## RhRb2Cs2O4 (No. 8)
MACE-MPA-0 (machine-learned potential) results
Hill shear modulus: 10.50 GPa
Young's modulus (Voigt–Reuss–Hill average): 27.46 GPa
highest Γ-point phonon frequency of the simulation cell: 610.2 cm^-1
energy of mixing ΔE_mix (reference states: Cs4RhO4 and Rb4RhO4, both in space group C2/m): 6.010 meV atom⁻¹
polycrystalline Poisson's ratio ν (Hill average): 0.308
aggregate compressional wave velocity VP: 2.866 km s⁻¹

## ZrAg3LiSe4 (No. 215)
SevenNet-0 (machine-learned potential) results
Hill shear modulus: 10.50 GPa
Young's modulus (Voigt–Reuss–Hill average): 28.26 GPa
elastic modulus C11: 51.29 GPa
elastic modulus C12: 20.21 GPa
elastic modulus C44: 8.04 GPa
polycrystalline Poisson's ratio ν (Hill average): 0.346

## CuPd2Ta (No. 139)
PET-OMAD-S (machine-learned potential) results
Hill shear modulus: 72.64 GPa
Young's modulus (Voigt–Reuss–Hill average): 194.3 GPa
elastic modulus C11: 243.9 GPa
elastic modulus C12: 184.8 GPa
elastic modulus C13: 160.4 GPa
elastic modulus C33: 295.8 GPa

## Cd2Zn2TeS3 (Cm)
PET-MAD-S 1.6+D3(BJ) (machine-learned potential) results
Hill shear modulus: 20.07 GPa
Young's modulus (Voigt–Reuss–Hill average): 54.10 GPa
highest Γ-point phonon frequency of the simulation cell: 323.5 cm^-1
energy of mixing ΔE_mix (reference states: CdZnTe2 and CdZnS2, both in space group P3m1): 42.16 meV atom⁻¹
polycrystalline Poisson's ratio ν (Hill average): 0.347
aggregate compressional wave velocity VP: 4.150 km s⁻¹

## Ti7C2N5 (C2/m)
SevenNet-0 (machine-learned potential) results
Hill shear modulus: 153.5 GPa
Young's modulus (Voigt–Reuss–Hill average): 390.6 GPa
polycrystalline Poisson's ratio ν (Hill average): 0.273

## TaCs2Br3ClI2 (No. 42)
PBEsol results
Hill shear modulus: 6.34 GPa
Young's modulus (Voigt–Reuss–Hill average): 15.99 GPa
highest Γ-point phonon frequency of the simulation cell: 297.1 cm^-1
energy of mixing ΔE_mix (reference states: Cs2TaCl4I2 and Cs2TaBr4I2, both in space group I4/mmm): 0.996 meV atom⁻¹
polycrystalline Poisson's ratio ν (Hill average): 0.262
aggregate compressional wave velocity VP: 1.976 km s⁻¹

## AlCuIrRu (No. 99)
MACE-MPA-0 (machine-learned potential) results
Hill shear modulus: 94.10 GPa
Young's modulus (Voigt–Reuss–Hill average): 245.1 GPa
elastic modulus C11: 365.2 GPa
elastic modulus C12: 115.8 GPa
elastic modulus C13: 178.9 GPa
elastic modulus C33: 217.7 GPa

## Co5Ru3 (No. 25)
MACE-MPA-0 (machine-learned potential) results
Hill shear modulus: 111.5 GPa
Young's modulus (Voigt–Reuss–Hill average): 288.3 GPa
highest Γ-point phonon frequency of the simulation cell: 237.8 cm^-1
polycrystalline Poisson's ratio ν (Hill average): 0.293
aggregate compressional wave velocity VP: 6.102 km s⁻¹
aggregate shear-wave velocity VS: 3.299 km s⁻¹

## Ag7Au3 (No. 12)
MACE-MPA-0 (machine-learned potential) results
Hill shear modulus: 27.07 GPa
Young's modulus (Voigt–Reuss–Hill average): 74.09 GPa
polycrystalline Poisson's ratio ν (Hill average): 0.368
aggregate compressional wave velocity VP: 3.230 km s⁻¹
aggregate shear-wave velocity VS: 1.475 km s⁻¹
θD from the mean sound velocity: 189.0 K

## Ni2WTiHf2Si6 (No. 8)
PET-OMat-S (machine-learned potential) results
Hill shear modulus: 68.40 GPa
Young's modulus (Voigt–Reuss–Hill average): 176.8 GPa
highest Γ-point phonon frequency of the simulation cell: 382.5 cm^-1
energy of mixing ΔE_mix (reference states: HfTiNiSi3 and HfWNiSi3, both in space group Amm2): -8.680 meV atom⁻¹
polycrystalline Poisson's ratio ν (Hill average): 0.292
aggregate compressional wave velocity VP: 5.376 km s⁻¹

## Al4NiPt2 (No. 166)
SevenNet-0 (machine-learned potential) results
Hill shear modulus: 20.57 GPa
Young's modulus (Voigt–Reuss–Hill average): 58.65 GPa
elastic modulus C11: 182.6 GPa
elastic modulus C12: 126.7 GPa
elastic modulus C13: 99.38 GPa
elastic modulus C33: 175.3 GPa

## Ti3Ta4C7 (No. 160)
PET-MAD-S 1.6 (machine-learned potential) results
Hill shear modulus: 162.0 GPa
Young's modulus (Voigt–Reuss–Hill average): 398.0 GPa
elastic modulus C11: 446.6 GPa
elastic modulus C12: 121.5 GPa
elastic modulus C13: 163.9 GPa
elastic modulus C33: 407.8 GPa

## Bi2Na5Cs (No. 156)
LDA results
Hill shear modulus: 8.45 GPa
Young's modulus (Voigt–Reuss–Hill average): 21.57 GPa
elastic modulus C11: 37.16 GPa
elastic modulus C12: 13.86 GPa
elastic modulus C13: 7.07 GPa
elastic modulus C33: 21.59 GPa

## CdCuCsS2 (No. 67)
PBEsol results
Hill shear modulus: 9.50 GPa
Young's modulus (Voigt–Reuss–Hill average): 25.00 GPa
highest Γ-point phonon frequency of the simulation cell: 400.7 cm^-1
polycrystalline Poisson's ratio ν (Hill average): 0.316
aggregate compressional wave velocity VP: 2.721 km s⁻¹
aggregate shear-wave velocity VS: 1.412 km s⁻¹

## ScBaTe3 (No. 12)
PET-OMAD-S+D3(BJ) (machine-learned potential) results
Hill shear modulus: 15.80 GPa
Young's modulus (Voigt–Reuss–Hill average): 41.05 GPa
polycrystalline Poisson's ratio ν (Hill average): 0.299
aggregate compressional wave velocity VP: 3.134 km s⁻¹
aggregate shear-wave velocity VS: 1.678 km s⁻¹
θD from the mean sound velocity: 173.2 K

## KHI2 (No. 140)
PET-OMat-S (machine-learned potential) results
Hill shear modulus: 4.64 GPa
Young's modulus (Voigt–Reuss–Hill average): 11.87 GPa
elastic modulus C11: 17.08 GPa
elastic modulus C12: 11.55 GPa
elastic modulus C13: 3.67 GPa
elastic modulus C33: 12.80 GPa